r²SCAN+D3(BJ)-ATM+SOC run on cubic PdHg (No. 198), (001) slab, 7.8 Å film finished: work function Φ = 4.59 eV
optB88-vdW run on TaPd2 (I4/mmm), (001) surface, 4.2 Å film finished: work function Φ = 5.15 eV
HSE06 hybrid DFT run on Zr3Ta2C5, (100) film, about 14 Å thick ({211} on the underlying cubic axes), with Al for the outermost Ta finished: work function Φ = 5.16 eV
HSE06 hybrid DFT run on monoclinic BaPd8P2 (No. 12), (001) slab, 7.5 Å film finished: work function Φ = 4.76 eV